Simulation summary

According to HSE06 hybrid DFT, a Ga vacancy with added 2 H near the interface of amorphous SiO2 on amorphous InGaZnO4 (model 2) (2.4 Å into the amorphous InGaZnO4 from interface 1) (remark: one site in one model) has a total spin magnetic moment (q = +3) of 2 μB and a largest local magnetic moment by Hirshfeld analysis, on O, charge state +3 of 1.00 μB.
At the HSE06 hybrid DFT level, an O vacancy with added N near the interface of amorphous Al2O3 on amorphous InGaZnO4 (2.0 Å into the amorphous Al2O3 from interface 2) (remark: one site in one model; its depth differs with its charge) shows a total spin magnetic moment (q = +1) of 0.00 μB, a nearest-neighbor distance of the N atom, to O, charge state +1 of 1.57 angstrom and an IAO charge on the nitrogen atom (q = +1) of -0.70 e.
According to HSE06 hybrid DFT, interstitial C near the interface of SiO2 on the polar faces of 4H-SiC (6.8 Å into the 4H-SiC from interface 1, the Si face, (0001), of 4H-SiC against SiO2, bonded to 1 C + 2 Si at charge +2, bonded to 1 C + 3 Si at charge -2) (remark: one site in one model) has a total spin magnetic moment (q = -1) of 1 μB, a distance from the C atom to its nearest bonded neighbour, C, charge state -1 of 1.427 angstrom, an IAO charge on the carbon atom (q = -1) of -0.66 e and a largest local magnetic moment by Hirshfeld analysis, on C, charge state -1 of 0.46 μB.
According to HSE06 hybrid DFT, a Si dangling bond (backed by three O) near the interface of SiO2 on Si(110) (model 2) (3.5 Å into the amorphous SiO2 from interface 1) (remark: one site in one model) has a total spin magnetic moment (q = -1) of 0.00 μB, a nearest-neighbor distance of the Si atom, to O, charge state -1 of 1.735 angstrom and an IAO charge on the silicon atom (q = -1) of 0.83 e.